Computed values

As4CdGe2Zn (I-4), +0.8% [001] uniaxial strain by DFT (r2SCAN) => energy relative to the unstrained cell 0.310 meV/atom, uniaxial stress, positive in tension 0.520 GPa